Calculated properties

formula; space group; case; functional; remark; result; lab value
HfRh₂Ga; P4/mmm, no. 123; neutral N interstitial, pure-element reservoirs, 32-atom supercell; r2SCAN+SOC; doubtful: it includes the strain energy of another functional's geometry; defect formation energy 0.38 eV; -
GeBi₂Te₄; R3̄m, no. 166; -; HSE06; -; "theoretical largest energy gap near the Fermi level 1.042 eV; theoretical E_LUMO − E_HOMO 1.042 eV"; band gap = 0.18 eV
Pd₃AuSn₆; R3̄m, no. 166; -; PBEsol; -; formation enthalpy -0.41 eV atom⁻¹; -
Mg2Ga5; I4/mmm; Cu substituting for Mg, 1 in 12; PET-OMat-S (machine-learned potential); -; ΔE_sub 0.71 eV; -
Ru₃Pt₂Ag; Cm, no. 8; (010) surface, film 5.4 angstroms in thickness; HSE06; -; E_vac − EF 4.90 eV; -
BaSrSnO4; Cmc21; -; LDA; doubtful: it includes the strain energy of another functional's geometry; formation enthalpy -2.87 eV atom⁻¹; -
ordered Ba₀.₂₅Sr₀.₇₅S; P4/mmm, no. 123; (110) surface, film 9.1 angstroms in thickness; PBEsol+D3(BJ); -; VBM depth below vacuum 4.03 eV; -
In₂Al₃PAs₄; P1, no. 1; Te atom occupying a P lattice site, 1 out of 4; HSE06; -; "theoretical largest energy gap near the Fermi level 1.640 eV; theoretical E_LUMO − E_HOMO 0.000 eV"; -